r²SCAN+rVV10 run on YCI (C2/m) finished: energy of formation = -1.05 eV per atom
r²SCAN+rVV10 run on CdHo₂Sb₄ (P4̄m2) finished: energy of formation = -0.76 eV per atom
DFT-HSE06 run on La2OS2 (P21/c) finished: energy of formation = -2.89 eV per atom
DFT-r2SCAN run on TiP-type HfP (P63/mmc) finished: energy of formation = -1.44 eV per atom
r²SCAN+U+rVV10 run on distorted infinite-layer FeCaO₂ finished: energy of formation = -2.36 eV per atom
DFT-HSE06 run on Lu2WO6 (P2/c) finished: energy of formation = -3.08 eV per atom
r²SCAN+rVV10 run on AgC₂O₂ (P2₁/c) finished: energy of formation = -0.40 eV per atom
r²SCAN+rVV10 run on MgH₂Se₂O₆ (P2₁/c) finished: energy of formation = -1.36 eV per atom
DFT-r2SCAN run on Mn₂C (Pnnm) finished: energy of formation = -0.08 eV per atom
DFT-HSE06 run on PtCuLa₄Ba₂O₁₀ (Cmmm) finished: energy of formation = -2.73 eV per atom
DFT-r2SCAN run on Zr4Si3Sb5 (P-4m2) finished: energy of formation = -0.62 eV per atom
rev-vdW-DF2 run on NdIrBr (R-3m) finished: energy of formation = -1.25 eV per atom
DFT-r2SCAN run on CaTiB₂O₆ (R3̄) finished: energy of formation = -3.04 eV per atom
DFT-r2SCAN run on RuMn₂Si (I4̄m2) finished: energy of formation = -0.40 eV per atom
r²SCAN+rVV10 run on MoSc₃N₄ (I4̄3m) finished: energy of formation = -1.88 eV per atom
DFT-PBEsol run on Ti8C5 (R-3m) finished: energy of formation = -0.80 eV per atom
r²SCAN+rVV10 run on Sr2CuCrO3S (P4/nmm) finished: energy of formation = -2.34 eV per atom
DFT-r2SCAN run on GaSiTe (R-3m) finished: energy of formation = -0.27 eV per atom
DFT-r2SCAN run on TiPd2Zn (I4/mmm) finished: energy of formation = -0.63 eV per atom
r²SCAN+rVV10 run on Cu₂GeSeS₂ (Imm2) finished: energy of formation = -0.38 eV per atom
r²SCAN+rVV10 run on Bi₄Rb₂Se₇ (P2₁/m) finished: energy of formation = -0.74 eV per atom
r²SCAN+rVV10 run on Zr₃HfO (Pm3̄m) finished: energy of formation = -1.21 eV per atom
DFT-r2SCAN run on Al₃Fe₃Ge₂ (P1̄) finished: energy of formation = -0.03 eV per atom
r²SCAN+rVV10 run on Ti₁₁O₁₈ (P1) finished: energy of formation = -3.25 eV per atom